| Crystal | Symmetry | Case | Functional | Remark | Result |
|---|---|---|---|---|---|
| (111) interface with fcc Cu below and fcc Ir above | - | listed from the bottom up, matched at 16:13 surface cells, strained by up to 1.6%, each crystal's close-packed rows turned from the last one's by 14° | PBEsol | the same calculation in r2SCAN missed its lab check; an idealized interface | W$_{ad}$ (Ir on Cu) 3.73 J/m^2 |
| hydroxylated m-HfO$_{2}$($\bar{1}$11) slab with 2.3 singly coordinated and 2.3 bridge-bonded OH groups per nm² of surface | - | surface O atom (bonded to 2 H and Hf; donating an H bond to Cl; 0.2 Å above the adsorbate-free surface's top heavy atom) beside intact adsorbed BCl3, coverage 0.76 per nm² | PBEsol ΔSCF on r²SCAN+rVV10 geometries | its lab check passed, but had no case like this; a bond of the surface opens | oxygen 1s ionisation energy referred to the adsorbate-free surface's vacuum level after calibration against a single measured line 539.21 eV; O 1s BE shift from the substrate signal 3.87 eV |
| self-trapped holes (a peroxide at charge +2) in amorphous In-Ga oxide (In:Ga = 1:5) | - | on atoms within a few Å of an O site at the top of the valence band, originally bonded to Ga at 1.86 Å, In at 2.03 Å, In at 2.13 Å | HSE06 (relaxed in HSE06) | a learned potential made the glass; not checked against measurements, and a related check on crystals missed; one site in one model | (2+/0) level's depth below the conduction band minimum 1.93 eV; (2+/+) level's depth below the conduction band minimum 1.58 eV; (+/0) level's depth below the conduction band minimum 2.28 eV; (2+/0) level relative to the valence band maximum 1.15 eV; (2+/+) level relative to the valence band maximum 1.50 eV; (+/0) level relative to the valence band maximum 0.80 eV |
| gas-phase reaction Sn(CH2tBu)Cl3 → SnCl3 + CH2tBu | - | - | PBE0-D3(BJ) | - | reactant Sn-C distance to the leaving group 2.138 Å; summed Wiberg-Mayer bond order to the departing ligand 0.85; relaxed force constant (1/compliance constant) of the scissile bond 201 N/m; q$_{Bader}$(leaving ligand) in the reactant -0.18 e; vertical bond dissociation energy, electronic energy only 308 kJ mol⁻¹ |
| wurtzite GaN | P6$_{3}$mc, hexagonal | substitutional Ba on the Ga site (BaGa), charge -1, no free-carrier scattering, 1e20 defects/cm³ | PBEsol (partly with r²SCAN force constants) + T-matrix and Boltzmann transport | the same calculation in r2SCAN missed its lab check on dopants that give free carriers; from a small supercell, whose images affect the defect strongly | mean rate of pure mass-difference scattering of phonons by defects at 1 THz 0.050 ns⁻¹; mean rate of pure mass-difference scattering of phonons by defects at 1.5 THz 0.29 ns⁻¹; mean rate of pure mass-difference scattering of phonons by defects at 2 THz 1.2 ns⁻¹; mean rate of pure mass-difference scattering of phonons by defects at 3 THz 15 ns⁻¹; mean rate of pure mass-difference scattering of phonons by defects at 4 THz 64 ns⁻¹; mean rate of pure mass-difference scattering of phonons by defects at 6 THz 24 ns⁻¹ |
| the gas-phase ion-pair formation e⁻ + WS3 → WS2⁺ + S⁻ + e⁻ | - | - | B2GP-PLYP-D3(BJ)//ωB97X-D3(BJ) | not checked against measurements; spin-contaminated | 0 K thermochemical threshold energy 11.15 eV |
| 1/4 ML O on Pt(111) | - | - | r²SCAN+rVV10 | the program warned about an electronic state; the added element's arrangement is assumed | vacuum work function 5.88 eV |
| H/Si(100)-(2×1) with H-Si-Si-H dimers | - | etch step (*Si)2(*SiH)Si(CH3) + H2O(g) → (*Si)2Si(CH3)(OH) + *SiH2 (H2O breaking the Si-Si dimer bond), 1.18 nm² cell | HSE06-D3(BJ)//r²SCAN+rVV10 | its k-points omit Γ, so the gap may be too wide | calculated gap between the highest occupied and lowest unoccupied levels of the thin slab before reaction, including surface states 2.11 eV; energy of the highest occupied state of the initial slab, referenced to vacuum -5.35 eV; slab LUMO energy vs. vacuum before the reaction step -3.24 eV; calculated electronic gap of the thin slab model at the TS geometry, counting surface states 2.09 eV; calculated thin-slab energy gap with the products still on the surface, taking surface states into account 2.15 eV |
| second intermediate in the aqueous cleavage of the Si-O bond of SiF3-OSi(NH2)3 (a cluster model of silicon oxynitride) by water | - | 3 further explicit waters, in pure water, associative path; at this point: adduct | ωB97M-V/SMD//B3LYP-D4 | - | Si-O WBO (bond to leaving group) 0.66; IAO charge on the central Si atom 2.00 e; IAO partial charge of the leaving oxygen atom -1.01 e |
| amorphous In-Ga-Zn oxide (In:Ga:Zn = 3:1:2) | - | In atom (with a share of the trapped electrons; neighbours O at 2.15, 2.15, 2.20 and 2.54 Å; nearest metal Ga at 2.84 Å; 1.81 Å from the defect) at an O vacancy (charge 0; the missing O was bonded to 2 In and 1 Ga; nearest metals Ga at 1.5 Å, In at 1.8 Å, In at 2.5 Å, Ga at 3.4 Å and Zn at 3.5 Å) | HSE06 ΔSCF on r²SCAN geometries | not checked against measurements; a learned potential made the glass | core-electron binding energy shift ΔCEBE of In 3d from the In mean in the defect-free film 0.02 eV |
| gaseous WH2(CH3)Cp | - | - | ωB97X-D3(BJ) | - | dipole moment 2.16 D |
| gas-phase dissociation NHEt⁺ (rearranged) → CH2=NH⁺ + CH3 | - | parent molecule: ethylaminyl radical | ωB97M-V//ωB97X-D3(BJ) | not checked against measurements | dissociation energy D_0 5.43 eV |